Relaxed structures from a DFT study of an adatom of Al on free-standing monolayer GeSe (puckered)

They can include metastable forms and reference structures, such as a clean host or a free molecule. Learned potentials proposed many of the starting structures, and made any amorphous part.

A slab (AlGe50Se50, charge -1), relaxed in HSE06:
101
Lattice="18.9911 0 0 0 23.0254 0 0 0 19" pbc="T T F"
Se 2.052 3.246 7.381
Ge 18.901 4.557 7.411
Ge 3.962 4.924 7.61
Se 5.761 3.049 7.791
Ge 15.351 4.41 7.811
Ge 11.509 4.579 7.821
Ge 7.723 4.687 7.76
Se 1.892 7.565 7.842
Ge 3.871 22.908 7.835
Se 17.246 2.641 7.887
Se 5.77 7.604 7.899
Ge 3.83 9.297 7.856
Ge 11.507 9.294 7.947
Ge 15.221 9.279 7.922
Ge 18.966 9.29 7.872
Ge 7.637 22.98 7.942
Se 13.37 2.793 7.975
Se 9.575 2.897 7.951
Se 13.376 7.509 8.002
Se 17.098 7.54 7.983
Se 9.596 7.595 7.963
Ge 7.691 9.355 7.952
Ge 7.606 13.719 8.049
Ge 3.809 13.79 8.04
Ge 15.183 22.678 8.032
Se 5.669 12.009 8.085
Se 9.512 12.018 8.074
Se 1.888 12.1 8.091
Se 13.362 12.209 8.143
Se 17.103 12.191 8.129
Ge 0.021 13.889 8.057
Ge 11.416 13.904 8.147
Ge 15.217 13.973 8.113
Se 13.181 16.493 8.144
Ge 11.327 18.202 8.099
Ge 7.606 18.287 8.108
Ge 3.867 18.366 8.106
Ge 11.429 22.905 8.062
Ge 0.302 0.082 8.224
Se 5.716 16.58 8.22
Se 1.936 16.705 8.234
Se 17.157 16.791 8.22
Ge 0.06 18.509 8.181
Ge 15.223 18.531 8.228
Se 16.89 20.842 8.191
Se 2.042 21.207 8.161
Se 5.784 21.237 8.151
Se 9.494 21.252 8.224
Se 9.416 16.506 8.273
Se 13.21 21.112 8.359
Ge 1.603 1.938 9.476
Se 0.068 5.153 9.902
Se 3.819 5.238 10.098
Se 3.735 0.846 10.157
Se 15.303 5.074 10.248
Se 7.657 5.258 10.218
Se 7.54 0.762 10.319
Ge 5.668 2.556 10.259
Se 11.471 5.182 10.268
Ge 1.935 6.935 10.259
Ge 5.731 6.978 10.332
Se 3.769 9.678 10.343
Se 0.003 9.752 10.345
Se 11.395 0.669 10.448
Ge 17.29 1.944 10.38
Ge 9.5 2.422 10.426
Ge 13.414 6.841 10.423
Ge 17.147 6.822 10.392
Ge 9.58 6.954 10.389
Se 7.626 9.723 10.426
Se 11.486 9.795 10.414
Se 15.243 9.787 10.384
Se 15.203 0.572 10.462
Ge 13.333 2.353 10.455
Ge 1.906 11.448 10.52
Ge 5.695 11.405 10.529
Ge 9.558 11.523 10.52
Ge 17.126 11.512 10.545
Se 7.54 14.159 10.532
Se 3.793 14.284 10.512
Se 0.035 14.389 10.518
Se 3.896 18.936 10.549
Ge 13.355 11.545 10.566
Se 11.342 14.196 10.612
Se 15.246 14.474 10.576
Ge 13.315 16.213 10.605
Se 11.258 18.816 10.573
Se 7.581 18.95 10.551
Se 0.1 19.07 10.641
Ge 2.041 20.736 10.638
Ge 5.735 20.704 10.617
Ge 17.1 20.776 10.649
Ge 9.458 15.872 10.727
Ge 5.715 15.956 10.663
Ge 1.945 16.078 10.664
Ge 17.145 16.186 10.657
Se 14.988 18.586 10.701
Ge 9.481 20.641 10.673
Se 18.705 22.887 10.671
Ge 13.234 20.407 10.812
Al 0.485 3.214 11.619

A slab (AlGe50Se50, charge -1), relaxed in HSE06:
101
Lattice="18.9911 0 0 0 23.0254 0 0 0 19" pbc="T T F"
Se 1.535 20.642 7.419
Ge 18.855 22.559 7.497
Ge 3.912 18.372 7.755
Ge 0.006 18.562 7.757
Se 1.936 16.781 7.924
Ge 15.101 18.08 7.878
Se 16.863 21.084 7.937
Ge 15.114 22.934 7.897
Ge 11.393 0.013 8.041
Ge 0.017 13.849 7.987
Ge 3.8 13.763 7.982
Se 16.902 16.328 7.993
Se 5.756 16.591 8.033
Ge 11.348 18.246 7.957
Ge 7.625 18.334 7.978
Ge 7.674 0.148 8.129
Ge 0.061 4.556 8.084
Ge 15.272 4.595 8.085
Ge 11.459 4.704 8.139
Ge 0.018 9.215 8.094
Ge 3.788 9.165 8.117
Ge 15.236 9.265 8.114
Se 1.903 12.065 8.145
Se 17.109 12.145 8.135
Ge 11.338 13.636 8.062
Ge 7.577 13.677 8.055
Ge 15.194 13.887 8.093
Se 13.137 16.437 8.103
Se 9.452 16.555 8.111
Se 13.212 21.248 8.074
Se 1.959 2.849 8.224
Se 17.15 2.83 8.151
Se 13.334 2.93 8.189
Ge 3.817 4.627 8.16
Ge 7.639 4.714 8.179
Se 1.888 7.459 8.242
Se 9.522 7.503 8.227
Se 13.353 7.536 8.244
Se 17.115 7.506 8.229
Ge 7.572 9.171 8.156
Ge 11.434 9.265 8.173
Se 9.424 11.903 8.22
Se 5.661 11.997 8.192
Se 13.255 11.979 8.17
Se 5.84 21.437 8.233
Se 9.493 21.357 8.19
Se 5.76 2.965 8.296
Se 9.561 2.998 8.263
Se 5.672 7.42 8.264
Ge 3.825 22.939 8.486
Ge 2.479 21.137 9.663
Se 0.119 0.207 9.998
Se 18.851 18.918 10.243
Se 3.853 19.085 10.175
Se 15.057 18.771 10.33
Se 15.22 0.45 10.362
Se 0.047 14.482 10.413
Se 3.755 14.452 10.397
Ge 17.031 16.127 10.449
Ge 1.894 16.266 10.404
Se 7.653 18.893 10.436
Se 11.356 18.89 10.399
Ge 16.941 20.512 10.435
Se 11.466 0.584 10.497
Ge 17.249 1.976 10.505
Se 0 5.15 10.537
Se 15.262 5.156 10.539
Se 0.002 9.843 10.53
Se 11.296 14.23 10.515
Se 7.533 14.329 10.493
Ge 5.681 16.114 10.497
Ge 13.269 20.567 10.508
Se 7.683 0.708 10.593
Ge 1.837 2.175 10.633
Ge 13.396 2.259 10.612
Se 3.77 5.143 10.623
Se 7.658 5.267 10.642
Se 11.476 5.257 10.595
Se 7.535 9.71 10.616
Se 11.395 9.742 10.638
Se 3.758 9.766 10.562
Se 15.246 9.867 10.558
Ge 1.897 11.554 10.609
Ge 13.297 11.555 10.622
Ge 17.118 11.615 10.597
Se 15.122 14.277 10.572
Ge 9.455 16.011 10.582
Ge 13.203 15.967 10.587
Ge 9.513 20.639 10.603
Ge 5.798 20.652 10.595
Ge 9.612 2.361 10.703
Ge 1.872 6.878 10.697
Ge 5.682 6.908 10.727
Ge 13.398 6.935 10.689
Ge 17.13 6.898 10.671
Ge 9.569 7.008 10.684
Ge 9.464 11.433 10.69
Ge 5.658 11.471 10.661
Ge 5.866 2.562 10.77
Se 3.985 0.851 10.852
Al 0.719 21.044 11.581

A slab (AlGe50Se50, charge -2, net moment 1 μB), relaxed in HSE06:
101
Lattice="18.9911 0 0 0 23.0254 0 0 0 19" pbc="T T F"
Se 1.55 20.621 7.433
Ge 18.921 22.594 7.566
Ge 3.931 18.368 7.745
Ge 0.025 18.536 7.706
Ge 0.027 13.836 7.944
Ge 3.824 13.756 7.942
Se 16.895 16.305 7.923
Se 1.954 16.752 7.861
Ge 15.104 18.072 7.852
Ge 11.334 18.242 7.941
Se 16.911 21.102 7.909
Ge 15.133 22.924 7.907
Ge 11.319 13.639 8.024
Ge 7.572 13.691 8.026
Ge 15.182 13.861 8.04
Se 13.136 16.432 8.046
Se 5.763 16.563 7.995
Ge 7.61 18.345 7.98
Se 17.138 2.839 8.136
Ge 0.069 4.548 8.08
Ge 15.25 4.595 8.069
Ge 11.454 4.669 8.144
Ge 0.028 9.197 8.056
Ge 3.802 9.161 8.093
Ge 7.589 9.17 8.132
Ge 15.22 9.245 8.076
Ge 11.404 9.255 8.14
Se 1.911 12.048 8.087
Se 5.673 11.965 8.137
Se 13.242 11.959 8.105
Se 17.11 12.126 8.071
Se 9.444 16.54 8.075
Se 13.225 21.238 8.058
Ge 11.383 23.02 8.051
Ge 7.662 0.11 8.151
Se 1.962 2.841 8.242
Se 13.339 2.9 8.196
Ge 3.837 4.615 8.162
Ge 7.627 4.684 8.185
Se 1.895 7.44 8.21
Se 5.679 7.402 8.232
Se 9.521 7.464 8.207
Se 13.34 7.515 8.211
Se 17.113 7.491 8.191
Se 9.423 11.885 8.164
Se 9.494 21.323 8.189
Se 5.82 21.395 8.237
Se 5.752 2.921 8.313
Se 9.555 2.958 8.268
Ge 3.801 22.926 8.542
Ge 2.446 21.115 9.695
Se 0.106 0.214 10.075
Se 18.841 18.809 10.194
Se 3.836 19.029 10.173
Ge 1.881 16.254 10.34
Se 15.075 18.734 10.31
Se 15.243 0.413 10.372
Se 0.043 14.446 10.369
Se 3.758 14.433 10.353
Ge 17.034 16.123 10.376
Se 7.649 18.874 10.439
Se 11.374 18.863 10.384
Ge 16.98 20.503 10.392
Se 11.476 0.547 10.505
Ge 17.204 2.058 10.509
Se 15.266 5.136 10.526
Se 18.985 5.142 10.528
Se 0.001 9.827 10.487
Se 3.757 9.765 10.53
Se 15.245 9.851 10.514
Ge 1.883 11.557 10.55
Ge 17.118 11.612 10.53
Se 11.306 14.219 10.473
Se 15.122 14.247 10.514
Se 7.532 14.322 10.461
Ge 9.465 15.999 10.539
Ge 13.233 15.971 10.527
Ge 5.667 16.109 10.459
Ge 13.303 20.555 10.484
Se 7.68 0.677 10.612
Ge 13.431 2.226 10.616
Se 3.773 5.15 10.618
Se 11.482 5.237 10.591
Se 7.655 5.26 10.637
Ge 17.118 6.902 10.634
Se 7.546 9.715 10.583
Se 11.395 9.737 10.599
Ge 9.48 11.443 10.635
Ge 5.661 11.469 10.604
Ge 13.302 11.556 10.557
Ge 5.76 20.614 10.595
Ge 9.531 20.607 10.6
Ge 1.807 2.188 10.655
Ge 9.624 2.323 10.704
Ge 1.862 6.881 10.666
Ge 5.684 6.914 10.695
Ge 13.406 6.933 10.654
Ge 9.579 6.99 10.663
Ge 5.856 2.532 10.789
Se 3.965 0.842 10.893
Al 0.657 20.951 11.567

A slab (AlGe50Se50, charge -2, net moment 1 μB), relaxed in HSE06:
101
Lattice="18.9911 0 0 0 23.0254 0 0 0 19" pbc="T T F"
Se 2.028 3.246 7.4
Ge 18.86 4.559 7.511
Ge 3.937 4.938 7.596
Se 5.77 3.09 7.731
Ge 7.746 4.708 7.716
Ge 3.841 22.909 7.738
Ge 11.573 4.517 7.839
Ge 3.819 9.316 7.841
Ge 7.58 22.928 7.77
Se 9.582 2.9 7.887
Ge 15.337 4.369 7.929
Se 1.881 7.584 7.859
Se 5.764 7.625 7.876
Ge 11.509 9.323 7.935
Ge 15.212 9.274 7.947
Ge 18.937 9.276 7.894
Ge 7.693 9.375 7.92
Ge 7.553 18.21 7.94
Ge 11.358 22.798 7.868
Se 13.36 7.531 8.041
Se 17.074 7.523 8.035
Se 9.607 7.625 7.959
Se 5.633 12.003 8.01
Se 9.498 12.054 7.992
Ge 7.579 13.732 7.969
Ge 3.764 13.768 7.98
Ge 18.983 13.884 8.03
Se 13.174 16.512 8.012
Ge 11.281 18.174 7.953
Ge 3.811 18.34 7.993
Se 13.092 20.937 8.042
Se 5.728 21.193 7.978
Se 9.404 21.169 8.003
Ge 15.066 22.628 8.009
Se 13.388 2.721 8.07
Se 1.84 12.08 8.064
Se 13.368 12.248 8.102
Se 17.079 12.197 8.128
Ge 11.422 13.961 8.085
Ge 15.215 14.008 8.072
Se 9.358 16.425 8.097
Se 5.639 16.536 8.083
Ge 0.062 18.555 8.143
Ge 15.277 18.639 8.144
Se 1.968 21.286 8.147
Se 17.25 2.69 8.181
Se 1.897 16.686 8.157
Se 17.166 16.842 8.154
Se 16.897 20.856 8.162
Ge 0.246 0.199 8.382
Ge 1.682 1.992 9.542
Se 0.106 5.211 9.974
Se 3.825 0.8 10.068
Se 3.833 5.242 10.084
Se 7.526 0.681 10.161
Ge 5.709 2.51 10.185
Se 7.671 5.264 10.174
Se 11.28 0.47 10.286
Ge 9.496 2.29 10.331
Se 15.253 5.112 10.342
Se 11.455 5.173 10.27
Ge 1.97 6.973 10.284
Ge 5.743 6.977 10.301
Se 3.764 9.708 10.325
Se 14.985 0.152 10.422
Ge 9.587 6.949 10.378
Se 7.619 9.774 10.382
Se 15.217 9.826 10.399
Se 18.971 9.762 10.362
Se 11.467 9.879 10.389
Ge 9.541 11.61 10.444
Se 7.495 14.172 10.446
Se 3.758 14.278 10.445
Se 11.181 18.777 10.404
Se 3.867 18.924 10.429
Se 7.521 18.887 10.373
Ge 5.71 20.669 10.448
Ge 13.323 2.004 10.513
Ge 17.124 6.838 10.453
Ge 13.364 6.859 10.465
Ge 5.688 11.447 10.459
Ge 1.89 11.458 10.497
Ge 17.109 11.532 10.545
Ge 13.338 11.613 10.528
Se 11.31 14.238 10.54
Se 0.004 14.427 10.48
Se 15.23 14.564 10.519
Ge 5.671 15.962 10.54
Ge 13.318 16.343 10.476
Ge 13.15 20.485 10.538
Ge 9.411 20.583 10.466
Ge 9.421 15.905 10.571
Ge 1.928 16.095 10.589
Ge 17.136 16.256 10.588
Se 14.93 18.647 10.601
Se 0.107 19.101 10.601
Ge 2.043 20.751 10.603
Ge 17.092 20.855 10.634
Ge 17.327 2.088 10.747
Se 18.678 22.939 10.819
Al 0.639 3.256 11.6

A slab (AlGe50Se50, charge +2, net moment 1 μB), relaxed in rev-vdW-DF2:
101
Lattice="19.7983 0 0 0 21.4263 0 0 0 19" pbc="T T F"
Se 5.945 2.589 7.619
Se 9.891 2.589 7.62
Se 17.817 2.673 7.588
Se 5.937 6.846 7.591
Se 9.899 6.846 7.591
Se 1.992 6.873 7.592
Se 13.845 6.873 7.593
Se 17.817 6.887 7.588
Ge 0.006 8.645 7.638
Ge 3.965 8.632 7.647
Ge 11.872 8.632 7.647
Ge 15.831 8.645 7.638
Se 2.004 11.137 7.596
Se 5.962 11.132 7.622
Se 9.875 11.132 7.622
Se 13.833 11.137 7.596
Se 17.817 11.126 7.592
Ge 0.008 12.877 7.638
Ge 15.829 12.877 7.638
Se 1.999 15.407 7.627
Se 13.837 15.408 7.627
Se 17.818 15.397 7.61
Se 5.935 15.471 7.649
Se 9.902 15.472 7.649
Ge 0.035 17.111 7.625
Ge 15.802 17.111 7.624
Se 5.918 19.749 7.648
Se 9.919 19.749 7.648
Se 17.818 19.73 7.649
Ge 3.965 0.106 7.696
Ge 7.918 0.061 7.666
Ge 11.872 0.106 7.696
Ge 15.859 0.086 7.727
Ge 19.776 0.086 7.729
Se 1.981 2.608 7.667
Se 13.856 2.609 7.667
Ge 0.029 4.421 7.656
Ge 3.989 4.36 7.659
Ge 7.918 4.353 7.654
Ge 11.848 4.36 7.659
Ge 15.807 4.422 7.656
Ge 7.918 8.611 7.654
Ge 3.983 12.888 7.652
Ge 7.918 12.906 7.656
Ge 11.854 12.888 7.652
Ge 3.972 17.213 7.67
Ge 7.918 17.228 7.68
Ge 11.864 17.214 7.67
Se 1.941 19.786 7.688
Se 13.896 19.785 7.688
Ge 17.817 18.941 10.001
Ge 5.988 2.227 10.148
Ge 9.848 2.227 10.148
Ge 17.817 2.573 10.087
Ge 1.996 6.55 10.113
Ge 5.976 6.518 10.108
Ge 9.861 6.518 10.108
Ge 13.841 6.55 10.113
Ge 17.817 6.588 10.115
Ge 5.944 10.747 10.143
Ge 9.892 10.747 10.143
Ge 1.99 10.768 10.122
Ge 13.847 10.768 10.122
Ge 17.818 10.761 10.118
Ge 2.004 14.983 10.148
Ge 13.833 14.983 10.147
Ge 17.817 14.976 10.138
Se 7.918 0.44 10.195
Se 3.973 0.512 10.228
Se 11.864 0.512 10.227
Ge 2.2 2.448 10.183
Ge 13.637 2.447 10.183
Se 3.955 4.731 10.201
Se 11.882 4.732 10.202
Se 7.918 4.753 10.186
Se 15.84 4.797 10.184
Se 19.795 4.796 10.184
Se 0.01 9.007 10.166
Se 3.968 9.003 10.175
Se 7.918 8.964 10.191
Se 11.869 9.003 10.176
Se 15.827 9.007 10.166
Se 0.01 13.247 10.168
Se 15.826 13.246 10.168
Se 3.981 13.268 10.183
Se 7.918 13.306 10.182
Se 11.855 13.268 10.183
Ge 5.95 15.055 10.168
Ge 9.887 15.056 10.167
Se 0.025 17.502 10.195
Se 15.811 17.501 10.194
Se 3.935 17.619 10.197
Se 7.918 17.603 10.206
Se 11.901 17.619 10.197
Ge 2.014 19.39 10.191
Ge 5.948 19.362 10.169
Ge 9.888 19.361 10.169
Ge 13.822 19.39 10.191
Se 15.868 0.605 10.279
Se 19.766 0.604 10.281
Al 17.815 21.027 11.412

A slab (AlGe50Se50, charge +1), relaxed in rev-vdW-DF2:
101
Lattice="19.7983 0 0 0 21.4263 0 0 0 19" pbc="T T F"
Ge 15.864 0.045 7.366
Ge 19.773 0.045 7.366
Se 5.94 2.577 7.431
Se 9.898 2.577 7.431
Se 17.818 2.642 7.352
Se 1.992 6.871 7.43
Se 13.846 6.871 7.43
Se 17.818 6.877 7.42
Se 1.998 11.133 7.448
Se 13.841 11.132 7.449
Se 17.818 11.13 7.44
Se 17.818 15.393 7.428
Se 1.96 19.737 7.423
Se 5.93 19.729 7.438
Se 9.908 19.729 7.438
Se 13.878 19.737 7.421
Se 17.818 19.734 7.399
Ge 3.96 0.068 7.48
Ge 7.919 0.053 7.481
Ge 11.878 0.068 7.479
Se 1.983 2.594 7.46
Se 13.855 2.594 7.459
Ge 3.974 4.346 7.487
Ge 7.919 4.336 7.492
Ge 11.864 4.346 7.486
Ge 0.027 4.388 7.46
Ge 15.812 4.388 7.46
Se 5.944 6.85 7.45
Se 9.894 6.85 7.45
Ge 0.007 8.634 7.486
Ge 3.971 8.623 7.502
Ge 7.919 8.611 7.511
Ge 11.867 8.624 7.502
Ge 15.832 8.634 7.486
Se 5.953 11.14 7.472
Se 9.886 11.14 7.471
Ge 0.006 12.881 7.488
Ge 3.974 12.891 7.502
Ge 7.919 12.907 7.512
Ge 11.864 12.891 7.502
Ge 15.832 12.881 7.488
Se 1.986 15.415 7.451
Se 5.937 15.444 7.465
Se 9.901 15.444 7.464
Se 13.853 15.415 7.451
Ge 0.015 17.135 7.453
Ge 15.824 17.135 7.453
Ge 3.965 17.195 7.487
Ge 7.919 17.201 7.498
Ge 11.873 17.195 7.486
Ge 17.818 2.389 9.849
Se 15.889 0.498 9.907
Se 19.748 0.498 9.907
Ge 9.885 2.199 9.95
Ge 1.99 6.497 9.947
Ge 13.849 6.496 9.946
Ge 17.818 6.519 9.938
Ge 17.818 19.141 9.852
Ge 1.989 19.38 9.94
Ge 13.849 19.38 9.938
Se 7.919 0.435 10.004
Se 3.949 0.454 10.008
Se 11.889 0.453 10.006
Ge 5.954 2.199 9.95
Ge 2.045 2.275 9.973
Ge 13.793 2.274 9.972
Se 3.953 4.71 10.016
Se 7.919 4.707 10.02
Se 11.886 4.71 10.015
Se 15.843 4.744 9.986
Se 19.794 4.744 9.987
Ge 5.95 6.469 9.966
Ge 9.889 6.469 9.966
Se 0.005 8.997 10.01
Se 3.965 8.993 10.026
Se 7.919 8.982 10.036
Se 11.873 8.992 10.026
Se 15.834 8.996 10.01
Ge 5.944 10.745 9.991
Ge 9.895 10.745 9.991
Ge 1.985 10.754 9.97
Ge 13.854 10.754 9.97
Ge 17.818 10.753 9.962
Se 0.005 13.265 10.01
Se 3.967 13.285 10.025
Se 7.919 13.307 10.033
Se 11.871 13.285 10.024
Se 15.833 13.265 10.01
Ge 1.991 15.013 9.974
Ge 13.848 15.014 9.973
Ge 17.818 15.01 9.954
Ge 5.944 15.059 9.985
Ge 9.895 15.059 9.985
Se 3.935 17.611 10.005
Se 7.919 17.595 10.017
Se 11.903 17.611 10.004
Se 15.842 17.556 9.993
Se 19.795 17.556 9.994
Ge 5.94 19.352 9.959
Ge 9.898 19.352 9.958
Al 17.818 21.112 11.648

A slab (AlGe50Se50, net moment 1 μB), relaxed in rev-vdW-DF2:
101
Lattice="19.7983 0 0 0 21.4263 0 0 0 19" pbc="T T F"
Se 1.594 19.295 7.44
Ge 19.649 21.206 7.738
Ge 4.049 17.094 7.841
Se 1.974 11.129 8.039
Se 17.825 11.149 8.038
Se 17.644 15.246 7.976
Se 5.994 15.344 7.97
Se 13.741 15.307 8.029
Se 9.871 15.396 8.041
Se 2.004 15.463 7.973
Ge 15.754 17.013 8.024
Ge 0.036 17.265 8.021
Se 17.634 19.605 7.997
Se 13.807 19.721 8.045
Ge 11.871 0.072 8.115
Ge 15.76 0.05 8.064
Se 13.851 2.611 8.058
Se 17.824 2.566 8.07
Se 9.925 2.655 8.132
Ge 15.864 4.336 8.121
Se 1.969 6.842 8.097
Se 5.923 6.84 8.113
Se 9.922 6.882 8.09
Se 13.89 6.866 8.104
Se 17.829 6.85 8.081
Ge 0.004 8.606 8.126
Ge 3.945 8.594 8.144
Ge 15.859 8.617 8.127
Se 9.862 11.04 8.092
Se 5.919 11.102 8.066
Se 13.823 11.085 8.057
Ge 7.912 12.82 8.105
Ge 11.863 12.797 8.115
Ge 3.955 12.874 8.075
Ge 15.875 12.945 8.116
Ge 19.787 12.897 8.059
Ge 11.842 17.137 8.082
Ge 7.942 17.163 8.08
Se 9.9 19.743 8.082
Ge 7.996 0.161 8.185
Se 2.034 2.548 8.17
Se 5.996 2.626 8.177
Ge 0.052 4.292 8.154
Ge 3.979 4.34 8.188
Ge 7.948 4.413 8.195
Ge 11.894 4.397 8.161
Ge 7.92 8.599 8.171
Ge 11.923 8.651 8.175
Se 6.044 19.851 8.161
Ge 4.085 0.086 8.489
Ge 2.669 19.7 9.676
Se 0.054 0.304 10.294
Se 4.008 17.638 10.341
Ge 5.939 15.032 10.498
Ge 17.751 15.033 10.492
Ge 1.965 15.097 10.508
Ge 17.627 19.251 10.529
Se 11.896 0.444 10.64
Se 15.809 0.43 10.589
Ge 17.8 2.116 10.553
Ge 9.963 2.232 10.647
Ge 13.855 2.217 10.569
Se 15.882 4.675 10.65
Ge 1.961 6.475 10.621
Ge 5.951 6.504 10.634
Ge 13.911 6.473 10.619
Ge 17.834 6.465 10.597
Ge 9.973 6.559 10.608
Se 15.869 9.029 10.644
Se 19.79 9.019 10.64
Ge 5.91 10.744 10.595
Ge 9.899 10.71 10.616
Ge 1.959 10.78 10.564
Ge 13.886 10.771 10.567
Ge 17.822 10.788 10.563
Se 11.812 13.212 10.638
Se 0.009 13.333 10.568
Se 3.937 13.31 10.583
Se 7.876 13.263 10.621
Ge 9.877 14.991 10.566
Ge 13.798 14.96 10.555
Se 7.951 17.535 10.607
Se 11.853 17.534 10.603
Se 15.732 17.463 10.557
Se 19.668 17.614 10.58
Ge 6.042 19.307 10.63
Ge 9.914 19.323 10.587
Ge 13.813 19.276 10.553
Se 7.994 0.496 10.716
Ge 2.062 2.227 10.678
Ge 6.127 2.396 10.71
Se 3.93 4.709 10.712
Se 19.793 4.715 10.663
Se 7.969 4.813 10.718
Se 11.928 4.761 10.687
Se 3.926 9.008 10.657
Se 7.876 8.975 10.695
Se 11.882 8.978 10.703
Se 15.785 13.228 10.651
Se 4.169 0.701 10.975
Al 0.965 19.671 11.56

A slab (AlGe50Se50, charge -1), relaxed in rev-vdW-DF2:
101
Lattice="19.7983 0 0 0 21.4263 0 0 0 19" pbc="T T F"
Se 1.632 19.284 7.372
Ge 0.046 17.227 7.621
Ge 19.686 21.194 7.564
Se 17.613 15.203 7.823
Se 2.035 15.41 7.754
Ge 4.033 17.112 7.779
Se 17.659 19.612 7.837
Se 1.986 11.12 7.913
Se 17.819 11.142 7.916
Ge 19.789 12.884 7.923
Se 13.73 15.314 7.926
Se 5.997 15.361 7.879
Ge 15.756 17.009 7.927
Ge 15.786 0.033 7.957
Se 13.856 2.592 8.011
Se 17.842 2.564 7.982
Se 1.976 6.843 8.018
Se 9.933 6.877 8.046
Se 13.89 6.856 8.046
Se 17.827 6.851 7.995
Ge 0.005 8.605 8.037
Ge 15.849 8.612 8.047
Se 9.858 11.034 8.003
Se 5.937 11.088 7.97
Se 13.805 11.076 7.958
Ge 7.917 12.821 8.022
Ge 11.862 12.793 8.033
Ge 3.971 12.871 7.963
Ge 15.88 12.963 8.025
Se 9.864 15.415 7.961
Ge 7.928 17.187 8.038
Ge 11.836 17.154 8.014
Se 9.884 19.743 8.031
Se 13.81 19.717 7.952
Ge 11.863 0.065 8.073
Se 2.056 2.554 8.104
Se 9.918 2.631 8.111
Ge 0.077 4.284 8.079
Ge 15.875 4.317 8.062
Ge 11.889 4.369 8.128
Se 5.936 6.834 8.057
Ge 3.96 8.586 8.07
Ge 7.939 8.592 8.12
Ge 11.937 8.651 8.118
Se 6.002 19.811 8.12
Ge 7.936 0.136 8.159
Se 5.996 2.623 8.18
Ge 3.999 4.336 8.151
Ge 7.936 4.396 8.17
Ge 3.975 21.405 8.505
Ge 2.524 19.654 9.715
Se 0.1 0.249 10.118
Se 19.688 17.468 10.158
Ge 1.961 15.114 10.295
Ge 17.805 15.075 10.335
Se 3.957 17.573 10.289
Ge 17.906 2.017 10.446
Ge 1.962 10.798 10.441
Ge 17.82 10.811 10.443
Se 0.016 13.33 10.421
Ge 5.933 15.039 10.401
Ge 17.751 19.166 10.375
Se 15.862 0.372 10.483
Ge 13.906 2.169 10.514
Ge 1.956 6.483 10.544
Ge 17.834 6.47 10.512
Se 19.792 9.039 10.542
Ge 9.914 10.727 10.531
Ge 5.915 10.757 10.499
Ge 13.9 10.802 10.467
Se 3.936 13.314 10.462
Se 7.881 13.266 10.533
Ge 9.877 15 10.478
Ge 13.82 14.964 10.452
Se 15.755 17.445 10.459
Se 11.863 17.535 10.532
Ge 9.904 19.312 10.531
Ge 13.847 19.267 10.457
Se 11.913 0.417 10.597
Ge 2.044 2.202 10.61
Ge 9.949 2.191 10.619
Se 11.946 4.747 10.644
Se 15.892 4.673 10.581
Se 19.789 4.728 10.586
Ge 5.964 6.515 10.579
Ge 13.924 6.46 10.562
Ge 9.991 6.565 10.561
Se 3.928 9.024 10.576
Se 7.882 8.99 10.637
Se 11.892 9.003 10.638
Se 15.876 9.048 10.556
Se 11.815 13.217 10.551
Se 15.788 13.236 10.554
Se 7.939 17.519 10.566
Ge 5.956 19.251 10.57
Se 7.976 0.472 10.685
Ge 6.104 2.41 10.711
Se 3.926 4.728 10.671
Se 7.99 4.842 10.687
Se 4.163 0.741 10.96
Al 0.729 19.518 11.628

A slab (AlGe50Se50, charge -2, net moment 1 μB), relaxed in rev-vdW-DF2:
101
Lattice="19.7983 0 0 0 21.4263 0 0 0 19" pbc="T T F"
Se 2.071 2.885 7.353
Ge 19.74 4.301 7.371
Se 5.964 2.632 7.63
Ge 4.045 4.548 7.581
Se 6.017 6.945 7.613
Se 2.023 7.005 7.55
Se 5.967 11.176 7.648
Se 9.954 2.556 7.727
Ge 7.965 4.335 7.716
Se 13.925 6.831 7.736
Se 9.986 6.87 7.673
Se 17.793 6.961 7.716
Ge 4.054 8.722 7.673
Ge 8.026 8.685 7.743
Ge 19.792 8.708 7.732
Se 9.933 11.128 7.67
Se 1.983 11.204 7.68
Se 13.882 11.224 7.744
Se 17.817 11.224 7.724
Ge 7.937 0.061 7.801
Se 13.955 2.507 7.829
Ge 16.005 4.196 7.836
Ge 11.987 4.283 7.811
Ge 11.953 8.612 7.763
Ge 15.817 8.678 7.781
Ge 3.994 12.937 7.796
Ge 8.001 12.9 7.785
Ge 0.005 12.973 7.838
Se 1.998 15.445 7.801
Se 5.955 15.425 7.759
Se 9.861 15.391 7.785
Se 13.802 15.371 7.766
Se 5.965 19.694 7.763
Se 9.9 19.72 7.787
Ge 3.946 21.394 7.763
Ge 11.915 0.01 7.878
Se 17.996 2.445 7.947
Ge 11.912 13.008 7.862
Ge 15.822 13 7.87
Se 17.841 15.465 7.85
Ge 11.893 17.133 7.886
Ge 3.98 17.194 7.888
Ge 7.928 17.179 7.858
Se 2.016 19.645 7.926
Se 13.819 19.607 7.866
Ge 0.001 17.231 7.993
Ge 15.928 17.322 8
Se 17.725 19.492 7.992
Ge 15.873 21.307 8
Ge 0.245 0.157 8.405
Ge 1.735 1.838 9.672
Se 0.09 4.915 9.878
Se 3.958 4.775 10.099
Ge 5.946 6.525 10.128
Ge 2.094 6.622 10.053
Se 3.932 0.555 10.224
Ge 9.905 2.217 10.247
Ge 5.919 2.3 10.151
Se 7.939 4.757 10.221
Ge 9.936 6.494 10.183
Ge 13.941 6.452 10.249
Ge 17.831 6.544 10.219
Se 3.989 9.021 10.206
Se 7.956 9 10.249
Ge 2.02 10.786 10.185
Ge 6.011 10.758 10.157
Ge 9.978 10.806 10.185
Ge 13.852 10.796 10.245
Ge 17.837 10.802 10.226
Se 7.891 0.496 10.299
Ge 13.913 2.119 10.348
Se 11.919 4.725 10.306
Se 15.937 4.71 10.318
Se 0.026 9.046 10.251
Se 11.926 9.002 10.278
Se 15.854 9.041 10.299
Se 3.991 13.249 10.321
Se 7.908 13.201 10.317
Ge 2.014 15.04 10.301
Ge 5.971 14.996 10.265
Ge 9.896 14.959 10.298
Ge 17.832 15.042 10.348
Ge 13.91 15.141 10.281
Ge 9.885 19.331 10.301
Ge 5.93 19.36 10.284
Se 11.87 0.437 10.381
Se 11.802 13.199 10.374
Se 0.03 13.274 10.366
Se 15.854 13.299 10.395
Se 4.037 17.498 10.412
Se 11.792 17.526 10.406
Se 7.894 17.601 10.37
Ge 13.849 19.23 10.394
Ge 2.051 19.263 10.441
Se 15.811 0.32 10.504
Ge 18.058 1.991 10.546
Se 15.627 17.302 10.515
Se 0.071 17.513 10.523
Ge 17.811 19.293 10.504
Se 19.496 21.267 10.912
Al 0.55 3.13 11.647
